Calculated properties

Q: What does PET-MAD (a learned potential) give for O adsorbed on monolayer Zn on Ru(0001)?
A: The adsorption energy of atomic oxygen at 1/4 monolayer coverage is -3.14 eV, the differential adsorption energy of oxygen on going from 1/4 to 1/2 monolayer is -2.65 eV, the E_ads(O) from 1/2 to 1 ML is -0.37 eV and the perpendicular O vibrational frequency at 1/4 ML is 416 cm⁻¹.

Task: estimate the r2SCAN (VASP, four layers) result for O/Ni/Co/Ni(111) at +1.5% strain.
Answer: adsorption energy of atomic oxygen at 1/4 monolayer coverage -2.40 eV and work-function change Δφ at 1/4 monolayer 0.93 eV

Task: estimate the r2SCAN (our DFT code, on VASP's structure, k points: 4) result for sample 15 of the Si/amorphous Ti0.50Si0.50 junction with Si replaced by Ga at site 4 of the film (neighbour shell of 6 Ti and 2 Si).
Answer: E_seg (bulk → site) -0.81 eV and change in electron Schottky barrier height -0.029 eV

Task: estimate the r2SCAN (VASP, on a learned potential's structure, cutoff ev: 450, mesh ang: 32, semicore: True) result for the Σ11(332) molybdenum grain boundary with the atom at its largest-volume site removed.
Answer: segregation energy per point defect -3.03 eV